Simulation summary

crystal & symmetry & functional & interband ε$_2$ at 0.5 eV & interband ε$_2$ at 0.75 eV & interband ε$_2$ at 1 eV & interband ε$_2$ at 1.25 eV & interband ε$_2$ at 1.5 eV & interband ε$_2$ at 2 eV \\
\hline
Bi3 Sc3 Zr2 & P6$_3$/mcm & DFT (r2SCAN) & 37 & 28 & 32 & 24 & 16 & 13 \\